Simulation summary

The recoil ejection of GeHSiCl3 from the surface of H/Si0.5Ge0.5(100)-(2×1) (1 H per dimer atom) + HCl (3.3 nm⁻²) (outward normal kick, whole GeHSiCl3 moiety, anchored by 1 Ge-Ge and 1 Ge-Si back-bonds, Ge 3.46 Å below the highest atom, 1.22 nm² cell, 0 K) was studied in r2SCAN meta-GGA (remark: not checked against measurements), where its frozen-geometry removal energy E_rem of neutral GeHSiCl3 equals 4.34 eV. Within r²SCAN+rVV10, a (101) superlattice of rutile TiO2 and GeO2 (3 and 1 cation planes in turn, stress-free, space group P21/c) (remark: not checked against measurements) is found to have a normalized projection of the VBM onto O atoms of 0.99 and a Ti weight at the conduction band minimum (CBM) of 0.96. Within HSE06 on r²SCAN geometries, a Ga atom (bonded to 5 O at 1.88 to 1.99 Å) in amorphous indium-gallium oxide (1:5 In:Ga) (non-defective cell, melt-quench realization 8) (remark: such values missed their lab check; a learned potential made the glass) is found to have a gallium-71 quadrupolar coupling C_Q of 30.2 MHz. Within rev-vdW-DF2, a 6-atom Nb cluster on β-Si3N4(10-10) with 4.5 NH2 and 4.5 NH per nm² (unreacted with the surface) (remark: the same calculation in r2SCAN+rVV10 missed its lab check; may include a change of the surface itself; rests on an intact structure that is metastable against reacting with the surface; the flat form isn't level) is found to have an energy of the non-flat (heaped or upright) geometry referenced to the flat-lying geometry of -1.94 eV. Within DD-PBE0 on HSE06 geometries, the Si_B–V_N pair in cubic BN (No. 216) (charge 0, spin 1, about C3v symmetry, nucleus: B with 4 N at 1.56 to 1.58 Å, 4.66 Å from the atom with the most spin, mean of 3 alike) is found to have a ¹¹B Fermi contact term A_iso of 2.99 MHz, a ¹¹B anisotropic hyperfine constant b (A∥ = a + 2b) of 0.53 MHz, a ¹¹B quadrupolar coupling constant CQ of 0.14 MHz and a Voronoi spin population of the atom of 0.005 electrons. A Zn atom (bonded to 4 O; 2.38 Å from the defect) at an O vacancy (charge +2; the missing O was bonded to 2 Ga and 2 Zn; nearest metals Ga at 2.2 Å, Zn at 2.4 Å, Zn at 2.5 Å, Ga at 2.6 Å and Ga at 3.2 Å) in amorphous gallium-zinc oxide (1:1 Ga:Zn) was studied in LAK on r²SCAN geometries (remark: such values missed their lab check; a learned potential made the glass), where its ⁶⁷Zn quadrupolar coupling constant C_Q equals -32.4 MHz. Within r²SCAN-D4/SMD//B3LYP-D4 with no outer waters, the aqueous conversion of [MoO(SO4)(OH)(H2O)3] (distorted octahedral, doublet, ligand bound by 1 sulfuryl O) to [MoO(SO4)(OH)(H2O)2] (octahedral, doublet, ligand bound by 2 sulfuryl O) (balanced by liquid water; ligand, in any protonation state: sulfate) (remark: not checked against measurements) is found to have a standard Gibbs free energy change at 25 °C of 5.0 kJ mol⁻¹. A Zn atom (bonded to 5 O; 3.54 Å from the defect) at an O vacancy holding one H (charge -1; as H on metal; the missing O was bonded to 1 Ga and 2 Zn; nearest metals Zn at 1.3 Å, Zn at 2.0 Å, Ga at 2.7 Å, Ga at 3.2 Å and Ga at 3.4 Å) in amorphous gallium-zinc oxide (1:2 Ga:Zn) was studied in r2SCAN meta-GGA (remark: such values missed their lab check; a learned potential made the glass; metals trap two of the electrons, and in HSE06 such forms are almost never as stable as charge +1), where its ⁶⁷Zn quadrupolar coupling constant C_Q equals -20.2 MHz and its ηQ equals 0.43. Mo_Zn in B4 ZnO (spin state with total moment 1 μB for defect charge +3 and 2 μB for defect charge +2) was studied in r2SCAN meta-GGA (remark: this method missed its lab check), where its transition level ε(2+/3+) measured from the VBM equals 0.35 eV and its transition level ε(2+/3+) measured down from the CBM equals 0.91 eV. Within rev-vdW-DF2, the band of the bend of GeH bonded to Ge and two Si (2 modes per cell) at the reacting site after the step Ge2H6(g) → Ge2H5* + H* (at the two atoms of one dimer (bare Ge and bare Ge)) on Si(001)-2×1 surface without adsorbates (2.4 nm² per periodic cell) (remark: not checked against measurements; the product may have lower forms) is found to have an absolute IR intensity A per cell (E-field perpendicular to the surface) of 0.4 km/mol. An O atom (of a hydroxyl; neighbours In at 2.21 Å (which has 6 O), In at 2.30 Å (5 O), In at 2.37 Å (6 O); H at 0.970 Å; 0.97 Å from the defect) at interstitial H (charge +1; as a hydroxyl; nearest metals In at 2.6 Å, In at 2.6 Å, In at 2.9 Å, In at 3.4 Å and In at 3.5 Å) in amorphous indium-zinc oxide (2:1 In:Zn) (broadened by 1 eV, energy scale aligned to the experimental peak of ZnO) was studied in LAK with a full core hole on r²SCAN geometries (remark: such values missed their lab check; a learned potential made the glass), where its leading-edge position of the O K-edge XAS at σ_abs = 0.25 Mb equals 533.19 eV, its E_centroid (O K-edge XAS, 528–548 eV) equals 539.03 eV, its O K-edge NEXAFS peak position (1st of 2) equals 535.1 eV and its energy of the 2nd of 2 peaks in the O K-edge XANES equals 538.7 eV. the product complex of the gas-phase abstraction Ta(CH3O)5 + O → Ta(CH3O)4(HCHO) + OH (triplet) was studied in ωB97M-V//ωB97X-D3(BJ) (remark: not checked against measurements), where its enthalpy relative to the separated reactants at 298 K equals -139.8 kJ mol⁻¹. The Zn_Ga–V_O pair in monoclinic Ga2O3 (q = -1, sites: O (3 Ga at 1.84–1.94 Å) and Ga (6 O at 1.94–2.07 Å)) was studied in r2SCAN meta-GGA (remark: such values missed their lab check), where its initial-state chemical shift of the O 1s binding energy with respect to the defect-free host, averaged over 2 atoms located 3.6 Å from the center of the defect equals -0.51 eV and its initial-state chemical shift of the O 1s binding energy with respect to the defect-free host, averaged over 2 atoms located 3.8 Å from the center of the defect equals -0.51 eV. Within RPBE//rev-vdW-DF2, the elementary step Al(C2H5)2Cl* → Al(C2H5)2* + Cl* on the Al/Cu-terminated θ-CuAl2(101) surface is found to have a barrier height from the adsorbed reactant to the transition state of 0.11 eV and an apparent activation energy relative to the gas-phase reactant of -0.29 eV. CH3I(a) → CH3(a) + I(a) on the Al-terminated (100) face of NiAl was studied in harmonic transition-state theory on optB88-vdW//rev-vdW-DF2 (remark: the same calculation in rev-vdW-DF2 missed its lab check on barriers), where its log10 of the forward rate constant in s⁻¹ at 200 °C equals 10.1, its log10 of the forward rate constant in s⁻¹ at 300 °C equals 10.5, its log10 of the forward rate constant in s⁻¹ at 400 °C equals 10.8, its log10 of the reverse rate constant in s⁻¹ at 300 °C, per site at unit coverages equals -11.0 and its log10 γ at 300 °C, γ = reaction probability per gas-surface collision equals 0.0. P on Si's site next to P on Si's site in ZrSiO4 (I41/amd) (charge +1, spin 1/2, about Cs symmetry, nucleus: Zr with 8 O at 2.18 to 2.37 Å, with the most spin) was studied in HSE06 hybrid DFT (remark: hardly checked against measurements for such a metal; this charge is never the stable one; much of the isotropic part may be the PAW potential's error; the isotropic part is numerically unsure by about 3 MHz; the orbital term is left out, and may be large; the isotropic part lacks core polarization), where its isotropic ⁹¹Zr HFCC equals 163 MHz. Within rev-vdW-DF2, *H2O → *OH + *H on (CH3)3CN*-precovered Mo(321), 3.0 (CH3)3CN* nm⁻² (slab cell with a surface area of 1.67 nm²) (remark: this method missed its lab check on clean surfaces' barriers; the layer has a lower arrangement that the search missed; counts from the reactant's rearranged layer; the top may be too high, as its layer is in a higher form than the reactant's; the search may have missed a lower arrangement of the layer) is found to have a reverse activation energy relative to the separately adsorbed products of 2.11 eV. Within RPBE//rev-vdW-DF2, CH2 adsorbed on Ru/Si-terminated CsCl-type RuSi(110) precovered with 8.2 CH3 per nm² (slab cell with a surface area of 0.97 nm²) (remark: the same calculation in rev-vdW-DF2 missed its lab check on clean surfaces; the surface itself rearranges) is found to have a formation energy with CH4(g) and H2(g) as reference states of 2.38 eV and an E_ads − E_ads(clean surface), positive if weaker of 0.54 eV. Within r2SCAN meta-GGA, an O atom (bonded to 1 In, 1 Ga and 1 Zn; 3.85 Å from the defect) at an O vacancy (charge +2; the missing O was bonded to 1 In, 1 Ga and 1 Zn; nearest metals Ga at 1.9 Å, Zn at 2.0 Å, In at 2.6 Å, Ga at 3.3 Å and Ga at 3.3 Å) in In-Ga-Zn oxide (amorphous, 2:1:2 metal atomic ratio) (remark: not checked against measurements; a learned potential made the glass; includes a lasting rearrangement of the glass; without the cell's charged background, about 0.2 eV higher per unit of positive charge; with the core hole its sign may differ) is found to have a ΔEB(O 1s, initial state) with respect to the pristine-film O average of 0.08 eV and an initial-state chemical shift of the O 1s XPS binding energy from the same atom's defect-free value of 0.34 eV. Cl_C in 4H-SiC (4H, hex. C site, net charge -1, 1E+20 defects/cc, excl. free-carrier scattering) was studied in HSE06 (partly with r²SCAN force constants) + T-matrix and Boltzmann transport (remark: the same calculation in r2SCAN missed its lab check on dopants that give free carriers; the defect's scattering is probably a little low; from a small supercell, whose images affect the defect strongly), where its average phonon-defect scattering rate at 2 THz due to force-constant changes only equals 0.14 ns⁻¹, its average phonon-defect scattering rate at 3 THz due to force-constant changes only equals 0.90 ns⁻¹, its average phonon-defect scattering rate at 4 THz due to force-constant changes only equals 3.8 ns⁻¹, its average phonon-defect scattering rate at 6 THz due to force-constant changes only equals 37 ns⁻¹, its average phonon-defect scattering rate at 8 THz due to force-constant changes only equals 160 ns⁻¹ and its average phonon-defect scattering rate at 12 THz due to force-constant changes only equals 140 ns⁻¹. Within PBEsol ΔSCF on HSE06 geometries, an O atom (bonded to 2 Si at 1.62 to 1.66 Å with an angle of 136°; 5.9 Å from the defect's centre; 0.2 Å into the amorphous SiO2 from the interface) at interstitial H (charge -1; 0.3 Å into the Si from the interface) in a stack of SiO2/Si(110) stack (remark: atoms' shifts narrowly missed their lab check; one small model of the interface) is found to have an O 1s XPS peak shift toward higher binding energy from the average position inside the amorphous SiO2 before the defect is introduced of -1.27 eV, a ΔE_init(O 1s) relative to the mean binding energy inside defect-free a-SiO2 of -0.19 eV and a final-state relaxation component of the oxygen 1s photoemission shift from the average line inside the amorphous SiO2 before the defect is introduced of -1.08 eV. Within HSE06 at r²SCAN's lattice, Al on Y's site next to Hf on Y's site in cubic Y2O3 (Ia-3) (charge -1, C1 symmetry) is found to have an average Al–O bond length over 2 bonds to the defect Al of 1.776 angstrom. an intermediate in the gas-phase formation of PtH(CH2CHCH2) and BH2CH2CHCH2 from Pt(CH2CHCH2)2 and BH3 via ligand exchange (on the singlet surface, new bonds made with the old ones still present) was studied in ωB97X-D3(BJ), where its B-C bond distance (bond that forms during the reaction) equals 1.62 angstrom and its MBO(B–C) for the bond formed during the reaction equals 1.02. Within r²SCAN + Landauer transport, S at the [1-10]-tilt Σ3 (112) coherent twin boundary in body-centered cubic W (replacing W, 1.36 solute atoms per nm²) (remark: this method missed its lab check on pure metals' clean boundaries; the functionals differ widely on the added resistance; may not be converged) is found to have a RA_doped − RA_clean of 0.176 fΩ m², an areal resistance of 1.17 fΩ m², a mean probability of electron backscattering at the interface of 49.5 % and a Landauer conductance per unit area of 0.4230 ×10¹⁵ S/m².